Computed values

transition-state theory on r2SCAN+rVV10 run on W (110), bare, trichloro(cyclopentadienyl)hafnium adsorbed on a full inhibitor layer of acetylacetone (enol) (bound by Hacac → C5H7O2* + ½ H2; 2.7 per nm²), less one molecule per cell,, 1.48 nm² cell (remark: not checked against measurements; with estimated vibrations) finished: Arrhenius activation energy of molecular desorption (250 °C) = 2.46 eV, log10 of the prefactor of molecular desorption in s⁻¹ (250 °C) = 18.7, log10 of the rate constant of molecular desorption in s⁻¹ (150 °C) = -10.7, log10 of the rate constant of molecular desorption in s⁻¹ (250 °C) = -5.1, log10 of the rate constant of molecular desorption in s⁻¹ (350 °C) = -1.3
collision-limit rate theory on PW6B95-D3(BJ)//ωB97X-D3(BJ) run on the gas-phase reaction MoO2Br2 + Si(OSiH3)3 → MoOBr2 + Si(O)(OSiH3)3, second reactant: a molecular model of an E′ centre, which is a threefold Si with an unpaired electron; surface modeled: silica (remark: not checked against measurements; no saddle was found, and the real rate may be far lower; the pair has a much lower bound form, so the molecule may stay on the site instead; the pair may be trapped as a complex) finished: log10 of an upper bound on the rate constant in cm³ molecule⁻¹ s⁻¹ (100 °C, high-pressure limit) = -19.9, log10 of an upper bound on the rate constant in cm³ molecule⁻¹ s⁻¹ (200 °C, high-pressure limit) = -17.4, log10 of an upper bound on the rate constant in cm³ molecule⁻¹ s⁻¹ (300 °C, high-pressure limit) = -15.8, log10 of an upper bound on the rate constant in cm³ molecule⁻¹ s⁻¹ (400 °C, high-pressure limit) = -14.7
ωB97M-V/SMD//B3LYP-D4 with no outer waters and a literature proton hydration energy run on aqueous half-reaction [Ir(OH)4(H2O)2] + e⁻ ⇌ [Ir(OH)4(H2O)2]⁻ (remark: this method missed its lab check; the method's mean absolute error on like measurements is 0.49 V) finished: standard reduction potential vs SHE = 0.18 V
HSE06 on r2SCAN geometries run on amorphous InZnO_x (In/Zn = 1/5), In atom (neighbours O at 2.10, 2.13, 2.18, 2.25 and 2.30 Å; H at 2.05 Å; nearest metal Zn at 2.72 Å; 2.05 Å from the defect) at interstitial H (charge 0; as H on metal; nearest metals Zn at 1.8 Å, In at 2.0 Å, Zn at 2.8 Å, Zn at 2.9 Å and Zn at 3.0 Å) (remark: a learned potential made the glass; the structure isn't a minimum in HSE06; this form is never the stable one in HSE06) finished: net s spin on the atom (in its PAW sphere) = -0.007 electrons, net p spin on the atom (in its PAW sphere) = 0.013 electrons, net d spin on the atom (in its PAW sphere) = 0.017 electrons
HSE run on diamond cubic silicon, nearest-neighbor Al_{Si}–Vac_{Si} pair, charge -2, spin 1/2, about C2h symmetry, nucleus: Si with 4 Si at 2.34 to 2.37 Å, 2.36 Å from the atom with the most spin, mean of 4 alike (remark: the isotropic part lacks core polarization) finished: isotropic ²⁹Si hyperfine coupling a = -3.15 MHz, axial ²⁹Si hyperfine coupling b (A∥ = a + 2b) = -2.72 MHz
HSE run on ordered Sc0.125Al0.875N (Cm, No. 8), Ta_{Sc} center, an ordered alloy finished: highest stable charge = 2 e, lowest stable charge = -1 e
LAK on r2SCAN geometries run on amorphous indium gallium zinc oxide with an atomic ratio of In:Ga:Zn = 1:2:1, O atom (bonded to 2 Ga and 2 Zn; to 2 Ga and 1 Zn without the defect; 3.64 Å from the defect) at an O vacancy holding one H (charge -1; as H on metal; the missing O was bonded to 1 In, 1 Ga and 1 Zn; nearest metals In at 2.0 Å, Zn at 2.1 Å, Ga at 2.6 Å, Ga at 3.2 Å and Zn at 3.5 Å) (remark: such values missed their lab check; a learned potential made the glass; metals trap two of the electrons, and in HSE06 such forms are almost never as stable as charge +1; includes a lasting rearrangement of the glass) finished: quadrupole coupling C_Q of ¹⁷O = -2.43 MHz
optB88-vdW//rev-vdW-DF2 run on the reaction AlH(hfac)* → AlH* + hfac* on Al-terminated θ-CuAl2(001), hfac: hexafluoroacetylacetonate (remark: the same calculation in rev-vdW-DF2 missed its lab check; the barrier may be too low, as DFT didn't follow the whole path; DFT didn't follow the whole path) finished: activation barrier from the adsorbed reactant = 1.35 eV
RPBE on rescaled rev-vdW-DF2 geometries run on Al-terminated RuAl(100) surface with one Al atom at 5.8 Å depth replaced by F (remark: the same calculation in rev-vdW-DF2 missed its lab check on pure metals) finished: substitution energy (F taken from gaseous HF minus ½ H2, Al returned to solid Al) = 6.07 eV
PBEsol on r2SCAN geometries run on nickel monosilicide (Pnma, No. 62), Li_{i} center (remark: not checked against measurements) finished: solution energy (against bulk Li) = 1.54 eV
r²SCAN run on low-density non-crystalline InGaZnO4 (mass density 5.53 g/cm³), Ga atom (bonded to 5 O; 2.65 Å from the defect) at an O vacancy holding two H (charge +2; as one H on metal and a hydroxyl; the missing O was bonded to 1 Ga and 2 Zn; nearest metals Ga at 2.1 Å, Zn at 2.2 Å, Zn at 2.5 Å, Zn at 3.3 Å and Ga at 3.9 Å) (remark: such values missed their lab check; a learned potential made the glass) finished: quadrupole coupling C_Q of ⁷¹Ga = 16.9 MHz, field-gradient asymmetry η = 0.55
r2SCAN+rVV10//rev-vdW-DF2 run on MoH2Cp adsorbed on Mo/N-terminated β-Mo2N(001) (remark: the same calculation in rev-vdW-DF2 missed its lab check) finished: formation energy (against Mo(s), CH4(g) and H2(g)) = 4.10 eV
HSE06-D3(BJ)//r2SCAN+rVV10 run on α-cristobalite SiO2(101) with 4.9 single silanols per nm², reaction O-Zr(C5H5)(NMe2)2* + NH3 → O-Zr(C5H5)(NH2)(NMe2)* + HNMe2 (co-reactant's ligand exchange; following O-H* + ZrCp(NMe2)3 → O-Zr(C5H5)(NMe2)2* + HNMe2; the grafted Zr is bonded to one O of the surface), 1.63 nm² cell (remark: r2SCAN+rVV10 missed its lab check on barriers; a barrierless path may exist; a higher saddle may lie on the way; a lower path may exist; other bonds change too) finished: activation barrier (from an intermediate) = 1.38 eV, transition-state energy (relative to the separated reactants) = -0.01 eV, reverse barrier (from an intermediate) = 0.27 eV, overall barrier (largest rise from any state to a later one, desorption included) = 1.57 eV
TASK on r2SCAN geometries run on N-doped Ge (Fd-3m, 3.4×10²⁰ cm⁻³, 0.781 at.% substitutional N), periodic array of neutral dopants, at the undoped r2SCAN lattice, no spin-orbit coupling, conduction band edge taken at L (remark: not checked against measurements; one dopant per cell can't show mixed charge states) finished: number of free carriers per dopant in the host's bands = 0.00
optB88-vdW//rev-vdW-DF2 run on elementary step NH3(ads) + I(ads) → NH2(ads) + HI(ads) on the Si-terminated (10-12) surface of TaSi2 (remark: the same calculation in rev-vdW-DF2 missed its lab check; the surface itself rearranges) finished: activation barrier from the separately adsorbed reactants = 1.59 eV
a collision-limit estimate on r2SCAN-D4//PBE0-D3(BJ) run on gas-phase reaction GaH(NMe2)2 → Ga(NMe2)2 + H (remark: not checked against measurements) finished: log10 of an upper bound on the high-pressure rate constant in s⁻¹ (200 °C) = -19.4, log10 of an upper bound on the high-pressure rate constant in s⁻¹ (300 °C) = -13.1, log10 of an upper bound on the high-pressure rate constant in s⁻¹ (400 °C) = -8.7
HSE06 on r2SCAN geometries run on amorphous indium gallium zinc oxide with an atomic ratio of In:Ga:Zn = 2:1:2, O atom (bonded to 3 In and 1 Zn; 3.23 Å from the defect) at interstitial H (charge -1; as a hydroxyl; nearest metals In at 2.6 Å, In at 2.6 Å, Zn at 2.7 Å, Zn at 2.8 Å and Zn at 3.0 Å) (remark: such values missed their lab check; a learned potential made the glass; it may ionize in a larger cell; metals trap two of the electrons, and in HSE06 such forms are almost never as stable as charge +1; includes a lasting rearrangement of the glass) finished: quadrupole coupling C_Q of ¹⁷O = 3.78 MHz
PBEsol + Boltzmann transport with a constant mean free path run on Heusler Ni2ZrSn, r2SCAN structure (remark: not checked against measurements) finished: transverse orbital magnetoresistance Δρ/ρ (averaged over three axes, with field times mean free path at 100 T nm) = 0.62 %, transverse orbital magnetoresistance Δρ/ρ (averaged over three axes, with field times mean free path at 1000 T nm) = 38 %, longitudinal orbital magnetoresistance Δρ/ρ (averaged over three axes, with field times mean free path at 100 T nm) = 0.15 %, longitudinal orbital magnetoresistance Δρ/ρ (averaged over three axes, with field times mean free path at 1000 T nm) = 3.0 %
HSE06 on r2SCAN geometries run on GaAs (F-43m), As vacancy at the Ga core of the 30° Shockley partial, Burgers vector 1/6⟨112⟩, line along ⟨110⟩, glide plane (111), core structure: glide set, with its core atoms paired along the line, one defect per 16.0 Å of line (remark: not checked against measurements) finished: most stable charge state (at the core, Fermi level at mid-gap) = 1 e, most stable charge state (in the bulk, Fermi level at mid-gap) = 1 e, transition level above the bulk valence band (+3/+1, in the bulk) = 0.08 eV, transition level above the bulk valence band (+1/-1, in the bulk) = 0.80 eV, transition level above the bulk valence band (-1/-3, in the bulk) = 1.13 eV
r2SCAN on HSE06 geometries run on wurtzite aluminum nitride, N_{i} center, charge 0, spin 1/2, about Cs symmetry, nucleus: Al with 4 N at 1.84 to 1.87 Å, 1.84 Å from the atom with the most spin finished: quadrupole coupling eQVzz/h of ²⁷Al = 5.18 MHz, net spin on the atom (in its Voronoi cell) = 0.007 electrons
transition-state theory on r2SCAN+rVV10 with PBEsol's prefactor run on a single Rh adatom on Ru(10-10) (remark: this method missed its lab check on barriers; the slab's magnetism may be an artefact) finished: rate per path of hopping in the second easiest direction (25 °C) = 1.2e-11 s⁻¹, rate per path of hopping in the second easiest direction (100 °C) = 5.4e-07 s⁻¹, rate per path of hopping in the second easiest direction (250 °C) = 0.11 s⁻¹, rate per path of hopping in the second easiest direction (400 °C) = 100 s⁻¹
RPBE//rev-vdW-DF2 run on layer of C adatoms on the Si-terminated HfSi(210) surface (b < c < a setting), 1.07 nm² cell (remark: not checked against measurements; the surface itself rearranges; lies above a mixture of thinner and denser layers in rev-vdW-DF2) finished: mean formation energy per adsorbate (9.4 per nm², against CH4(g) and H2(g)) = 2.58 eV
transition-state theory on HSE06-D3(BJ)//r2SCAN+rVV10 run on amorphous HfO2 with 6.7 OH/nm², reaction Hf(NMe2)4 → HfC8H24N4(H)* (in which the surface's O-H bond parts, with what it took from the surface in brackets; Hf(NMe2)4 = tetrakis(dimethylamido)hafnium) at a full inhibitor layer of bis(dimethylamino)dimethylsilane (bound by SiMe2(NMe2)2 + H* → SiC4H12N* + C2H7N; 1.7 per nm²), 1.19 nm² cell, gas at 10 Pa (remark: not checked against measurements; one patch of a glass that a learned potential made; with estimated vibrations) finished: log10 of the rate constant of the reaction from the adsorbed state in s⁻¹ (250 °C) = 3.2
B2GP-PLYP-D3(BJ)//ωB97X-D3(BJ) run on EI fragmentation PtBr(CO)2 + e⁻ → [CO]⁺ + PtBr(CO) + 2e⁻ (gas phase) (remark: not checked against measurements) finished: thermochemical threshold energy at 0 K = 15.17 eV